Computed values

NiCoTaB₂(103) [I4̄m2, no. 119], no spin; r2SCAN meta-GGA; surface energy per unit area: 3.07 J/m2
TaAsS(001) [Immm, no. 71]; r²SCAN+rVV10; surface energy per unit area: 0.38 J/m2
V₂SiO₄(310) [Fd3̄m, no. 227]; r²SCAN+U; surface energy per unit area: 1.99 J/m2
GaAl4 [R-3m]; r2SCAN meta-GGA; mass density: 3.63 g/cm^3; energy above the convex hull of competing phases: 38 meV/atom; cohesive energy per atom: 3.40 eV/atom; density of states at the Fermi energy: 0.41 per eV per atom
GaMg₂AgSe₄ [Pmn2₁, no. 31]; HSE06+D3; atomic volume: 24.7 Å³ per atom
ordered Mg₀.₅Hg₀.₅O [R3̄m, no. 166]; r²SCAN+rVV10; magnetic moment: 0.00 μB/atom
BiTl₂Sb [Fm3̄m, no. 225]; r2SCAN meta-GGA; magnetic moment: 0.00 μB/atom
ordered W₀.₅Mo₀.₅S₂ [R3m, no. 160]; r²SCAN+rVV10; bulk modulus B_0: 59 GPa
GaInCaO₄ [Pnma, no. 62]; r2SCAN meta-GGA; magnetic moment: 0.00 μB/atom
FeSrBa₄Sb₂O₁₂ [Aea2, no. 41]; r²SCAN+U; magnetic moment: 0.00 μB/atom
dysprosium sesquioxide [R3̄c, no. 167]; HSE06 hybrid DFT (remark: 4f levels left out); computed minimum direct band gap: 6.01 eV [lab value: Dy2O3 (Ia-3): band gap 4.8 eV]
HgAu₃ [Pm3̄m, no. 221]; GGA-PBEsol; bulk modulus B_0: 149 GPa